First-principles data

Calculations on ZrIrCoZn (F-43m) with MACE-MPA-0 (machine-learned potential) yield an average volume per atom of 15.1 Å³ per atom.
Calculations on FeAgPd5Cu2 (Fmm2) with EAM (force field) yield an average volume per atom of 14.1 Å³ per atom.
With HSE06, we obtain for Sn<sub>5</sub>GeSi<sub>6</sub>N<sub>16</sub> (P1) an average volume per atom of 12.9 Å³ per atom.
Calculations on Pd<sub>5</sub>Ir<sub>4</sub> (I4/mmm) with HSE06 yield an average volume per atom of 14.3 Å³ per atom.
Calculations on Co<sub>3</sub>Fe<sub>6</sub>Y<sub>2</sub>Lu (R-3m) with SevenNet-0 (machine-learned potential) yield an average volume per atom of 15.0 Å³ per atom.
With r2SCAN+SOC, we obtain for Sn<sub>3</sub>YLa<sub>4</sub> (I4/mcm) an average volume per atom of 31.7 Å³ per atom.
Calculations on MgGeSbAs (I212121) with PBEsol yield an average volume per atom of 27.7 Å³ per atom.
Calculations on Ga<sub>3</sub>InSr<sub>2</sub>O<sub>8</sub> (R-3m) with r2SCAN yield an average volume per atom of 13.1 Å³ per atom.
Calculations on In<sub>6</sub>Te<sub>3</sub>SeS<sub>4</sub> (P1) with PET-OMat-S (machine-learned potential) yield an average volume per atom of 26.9 Å³ per atom.
With r2SCAN, we obtain for Ga<sub>2</sub>Au<sub>3</sub>Y (C2/m) an average volume per atom of 18.9 Å³ per atom.
With r2SCAN, we obtain for PdNiSr<sub>2</sub>Se<sub>4</sub> (C2/m) an average volume per atom of 25.4 Å³ per atom.
Calculations on Ba2SrV2O8 (R-3m) with PET-MAD-S 1.6+D3(BJ) (machine-learned potential) yield an average volume per atom of 15.2 Å³ per atom.